Calculated properties

clean AlN(10-10) slab, Al atom (bonded to 2 C, and to N of the surface) of intact adsorbed AlEt3, adsorption density 1.08 nm⁻² / r²SCAN ΔSCF on r²SCAN+rVV10 geometries (remark: not checked against measurements; partly dissociated, with a bond stretched by over 18%; at best metastable, as a reacted form is lower) / Al 2p3/2 core-level shift relative to Al bonded to 3 C in gas-phase AlEt3: -0.74 eV / initial-state part of the Al 2p3/2 shift (relative to Al bonded to 3 C in gaseous AlEt3): 0.66 eV / final-state (screening) part of the Al 2p3/2 shift (relative to Al bonded to 3 C in gaseous AlEt3): -1.40 eV
OH- and NH-covered beta-phase Si₃N₄(0001) (6.0 and 6.0 per nm², respectively), Al atom (bonded to 3 C, and to O of the surface) of intact adsorbed AlMe3, adsorption density 0.67 nm⁻² / r²SCAN ΔSCF on r²SCAN+rVV10 geometries (remark: not checked against measurements; the surface is metastable, as it has a lower form) / aluminum 2p3/2 core-electron binding energy shift (ΔCEBE) from Al bonded to 3 C in an isolated Al(CH₃)₃ molecule: -1.45 eV / initial-state effect on the Al 2p3/2 CLBE shift, referenced to Al bonded to 3 C in AlMe3 vapor: -0.32 eV / aluminum 2p3/2 core-level shift, final-state component, relative to Al bonded to 3 C in gaseous trimethylaluminum (TMA): -1.13 eV
Ru(0001) surface with a monolayer of hydrogen adsorbed at fcc hollow sites, Al atom (bonded to 3 H and N, and to 3 Ru of the surface) of intact adsorbed AlH3(NMe3), adsorption density 0.99 nm⁻² / PBEsol ΔSCF on r²SCAN+rVV10 geometries (remark: not checked against measurements) / core-level Al 2p3/2 binding-energy shift (relative to Al bonded to 3 H and N in gaseous AlH3(NMe3), after adding the adsorbate-free surface's work function): -0.33 eV
α-quartz SiO₂(10-10) with 7.6 vicinal OH/nm², Al atom (in C2H6Al; bonded to 2 C, and to 2 O of the surface) of the adsorbed product of the step O-H* + AlMe3 → O-AlMe2* + CH4, adsorption density 0.76 nm⁻² / PBEsol ΔSCF on r²SCAN+rVV10 geometries (remark: not checked against measurements; the product may have lower forms) / aluminum 2p3/2 core-electron binding energy shift (ΔCEBE) from Al bonded to 3 C in an isolated Al(CH₃)₃ molecule: -0.56 eV
hydroxylated (-111) surface of monoclinic ZrO₂ with 4.5 bridging OH groups per nm², Al atom (bonded to 3 Cl, and to 2 O of the surface) of intact adsorbed AlCl3, adsorption density 0.75 nm⁻² / r²SCAN ΔSCF on r²SCAN+rVV10 geometries (remark: not checked against measurements; a bond of the surface opens) / E_B(Al 2p3/2) − E_B(Al 2p3/2 of Al bonded to 3 Cl in gas-phase AlCl₃): -3.35 eV / initial-state part of BE(Al 2p3/2) − BE(2p3/2 of Al bonded to 3 Cl in AlCl₃ gas): -1.98 eV / final-state component ΔE_final of the Al 2p3/2 shift from Al bonded to 3 Cl in AlCl₃ gas: -1.37 eV
bare α-Al2O3(0001), surface Al atom (bonded to 3 O, and to N of the adsorbate; 0.3 Å above the adsorbate-free surface's top heavy atom) beside intact adsorbed HNEt2, coverage 0.73 per nm² / PBEsol ΔSCF on r²SCAN+rVV10 geometries / XPS chemical shift of Al 2p3/2 from the substrate component: -0.38 eV